{"formula": "Mo(110) (bare) versus the hydroxylated monoclinic ZrO₂(-111) surface (4.5 bridging OH groups per nm²)", "case": "initial uptake of MoCl5 after the inhibitor pyridine (100 Pa; a layer with a one-molecule gap in each cell wherever it stays), at 10 Pa precursor", "xc": "transition-state theory on r2SCAN+rVV10 (no better than guessing on published processes)", "remark": "this method missed its lab check on sticking probabilities; first steps on ideal surfaces, not a film's selectivity; this approach missed its lab check on selectivity; uptake on Mo(110) may be too high; uptake on ZrO2 may be too high", "log10 of the relative uptake rate on Mo(110) versus ZrO₂ at 250 °C": 0.0, "log10 of the relative uptake rate on Mo(110) versus ZrO₂ at 400 °C": 0.0, "log10 of the relative uptake rate on Mo(110) versus ZrO₂ at 550 °C": 0.0}